Calculated properties

When a S dopant on a C site complexed with interstitial C in 4H-SiC [P63mc] (4H polytype, charge +1, spin 1/2, on the hexagonal site of C, about C1 symmetry, nucleus: C with 4 Si at 1.86 to 1.89 Å, 2.69 Å from the atom with the most spin) is calculated with r²SCAN on HSE06 geometries (remark: in a test radical the isotropic part was over 25% off the all-electron value), the isotropic ¹³C hyperfine coupling constant is 27.0 MHz and the b(¹³C) (where A∥ = a + 2b) is 3.14 MHz.

When solid Mn(C5H5)(C3F4)(CO)2 (C3F4 has SMILES FC(F)=C=C(F)F) (molecular crystal, space group P-1, 2 formula units per primitive cell) is calculated with r²SCAN+rVV10//rev-vdW-DF2 (remark: the same calculation in rev-vdW-DF2 missed its lab check on differences between like compounds; melting and decomposition are ignored), the log10 VP (Pa, 0 °C) is -2.9, the log10 VP (Pa, 25 °C) is -1.2, the log10 VP (Pa, 50 °C) is 0.1, the log10 VP (Pa, 100 °C) is 2.3 and the equilibrium sublimation temperature at p = 1 Torr is 368 K.

We ran DD-PBE0 on r²SCAN geometries on interstitial Ga in low-density vitreous SiO2 (electron chemical potential at midgap) (remark: not checked against measurements; the glass is a bond-switching model) and found that its thermodynamically stable charge state is 1 e.

When Cr on Ge's site in GeSi3 [P-4m2] (an ordered alloy) is calculated with DD-RSH-CAM (remark: may be too deep; less sure for a partly filled d or f shell; this method missed its lab check), the trap depth Ec − Et (0/1-) is 0.26 eV.

We ran HSE06 on Be on Al's site next to Mg on Al's site in wurtzite AlN [P63mc] (charge -1, spin 1/2, about Cs symmetry, nucleus: N with 1 Be at 1.85 Å and 3 Al at 1.87 to 1.88 Å, 2.77 Å from the atom with the most spin) and found that its isotropic ¹⁴N hfcc is 13.1 MHz, its ¹⁴N anisotropic hyperfine constant b (A∥ = a + 2b) is 6.54 MHz, its quadrupolar coupling constant CQ for nitrogen-14 is 1.05 MHz, its asymmetry of the EFG tensor is 0.06, its spin-up minus spin-down electron count in the atom's Voronoi cell is 0.124 electrons and its s-orbital spin population in the atom's PAW sphere is 0.006 electrons.

When a threefold-coordinated Ge with a dangling bond, bonded to two Ge and one Si, near the interface of SiO2 on strain-relaxed Si0.25Ge0.75(001) (0.5 Å into the Si0.25Ge0.75 from interface 2, total charge 0, reaction: Ge• + H2 → Ge-H + H) is calculated with HSE06 (remark: one path at one site in one model; this method missed its lab check), the reaction energy referenced to isolated reactants, with the products fully separated is 1.26 eV.

We ran G0W0@ωB97X-D3(BJ)//ωB97X-D3(BJ) on gaseous Ni(EtCp)(OH) (name: (ethylcyclopentadienyl)(hydroxo)nickel) (remark: not checked against measurements) and found that its vertical ionization energy from occupied level 7 (counted from the HOMO, degenerate levels as one) is 9.9 eV, its vertical ionization energy from occupied level 8 (counted from the HOMO, degenerate levels as one) is 10.4 eV, its vertical ionization energy from occupied level 9 (counted from the HOMO, degenerate levels as one) is 10.4 eV, its vertical ionization energy from occupied level 10 (counted from the HOMO, degenerate levels as one) is 10.8 eV, its vertical ionization energy from occupied level 11 (counted from the HOMO, degenerate levels as one) is 11.2 eV and its vertical ionization energy from occupied level 12 (counted from the HOMO, degenerate levels as one) is 11.9 eV.

When Cl migration by the interstitial mechanism in NbB2 [P6/mmm] (in the fastest direction, along [001], under 1 bar of Cl2, as if the solution stayed dilute and no compound formed) is calculated with RPBE + harmonic transition-state theory on rescaled r²SCAN geometries and vibrations (remark: not checked against measurements; the real crystal is probably full of vacancies, unlike this ideal one; the small cell strains the interstitial, raising its energy; the small cell strains the saddle, raising its energy), the log₁₀ of the permeability Φ (atoms m⁻¹ s⁻¹) at 100 °C is -145.4, the log₁₀ of the permeability Φ (atoms m⁻¹ s⁻¹) at 400 °C is -72.8 and the log₁₀ of the permeability Φ (atoms m⁻¹ s⁻¹) at 800 °C is -39.1.

When Al on In's site next to N on O's site in bixbyite In2O3 [Ia-3] (charge 0, C1 symmetry) is calculated with PBEsol at r²SCAN's lattice, the N-Al bond distance at the defect site is 2.004 Å and the mean Al–O distance (defect Al to 5 O neighbours) is 1.992 Å.

When the reaction Si-O + H2S → Si-SH + H-O of one molecule with one Si-O bond in Si28B6P4O75 model of BPSG with three B and two P for every 14 Si (at one 1.66 Å bond picked for a low transition state, with the attacked Si bonded to 4 O, and the leaving O to 1 P and 1 Si at an angle of 123° to the bond, at the transition state) is calculated with r²SCAN+rVV10 (remark: the glass is a bond-switching model; other bonds change too), the atoms-in-molecules (AIM) charge on the Si undergoing attack is 3.14 e, the leaving O Bader charge is -1.49 e, the q_Bader(S of the molecule) is -0.13 e and the transferred-H Bader charge is 0.14 e.

We ran RPBE on rescaled PBEsol geometries on the solute In on the (111) surface of Co [Fm-3m] (surface: vicinal (332) (unreconstructed), step: B (close-packed, triangular microfacet), terrace width: 11.3 Å, line density: 1 In/7.3 Å of step, site: substitutional In_Co in the step edge) and found that its In magnetic moment is 0.1 μ_B.

We ran HSE06 ΔSCF on r²SCAN+rVV10 geometries on a Si atom (in C5H16NSi, which has no bond to the surface; bonded to 3 C and N) of reacted SiMe3(NMe2) (turned into C5H16NSi (with H from the slab, with no bond to the surface)) on zinc-blende ZnS(110) with 1 H2S per top Zn (⅓ dissociated into SH and H) (adsorbed at a surface density of 0.82 × 10¹⁴ per cm²) (remark: not checked against measurements; the surface is metastable, as it has a lower form; other products may be lower) and found that its Si 2p3/2 BE shift relative to gas-phase TMSDMA (Si bonded to N and 3 C) is 1.35 eV.